Calculated properties

* trigonal C2 Hf5 Ta1 (space group P3m1), neutral vacancy on the carbon sublattice (V_C) (next to 6 Hf), 32-atom cell: r2SCAN average outward displacement of the defect's nearest neighbors 0.061 Å, maximum host-atom displacement 0.063 Å